Computed values

We ran r²SCAN+rVV10 on an antipolar o-HfO$_2$ (010) film (Pbca, freestanding, 6 cation layers thick) (Miller indices referred to a 10.0 × 5.2 × 5.0 Å cell, 2 H$_2$O adsorbed per 50 Å² surface cell on each side) (remark: not checked against measurements) and found that its cation layer 1–2 spacing (surface layer = 1, avg. of both sides) is 2.570 Å, its cation layer 2–3 spacing (surface layer = 1, avg. of both sides) is 2.619 Å and its cation layer 3–4 spacing (surface layer = 1, avg. of both sides) is 2.603 Å.
When a free-standing (101) film of 8 cation layers cut from polar orthorhombic (Pca21) Hf0.5Zr0.5O2 (polar axis c, Hf and Zr in alternate planes, with 2 × (OH⁻ added on the positive face and H⁺ added on the negative face) per 37 Å² cell) is calculated with r²SCAN+rVV10 (remark: not checked against measurements; it may have no barrier to the lower form; only metastable), the interlayer separation Δz between cation planes 1 and 2 (plane 1 at the positive polar surface) is 1.601 Å, the interlayer separation Δz between cation planes 2 and 3 (plane 1 at the positive polar surface) is 1.935 Å, the interlayer separation Δz between cation planes 3 and 4 (plane 1 at the positive polar surface) is 1.692 Å, the interlayer separation Δz between cation planes 4 and 5 (plane 1 at the positive polar surface) is 1.881 Å, the interlayer separation Δz between cation planes 5 and 6 (plane 1 at the positive polar surface) is 1.680 Å and the interlayer separation Δz between cation planes 6 and 7 (plane 1 at the positive polar surface) is 1.907 Å.